{"compound": "O-precovered Mo(110) (θ = 0.5 ML, threefold hollows, 2×1 structure)", "system": "(dimethylamino)trimethylsilane adsorbed, 1.12 nm² periodic slab model", "method": "transition-state theory on rev-vdW-DF2//r2SCAN+rVV10", "remark": "not checked against measurements", "common logarithm of k_des in s⁻¹ for the molecularly adsorbed species leaving intact at 150 °C": 11.9}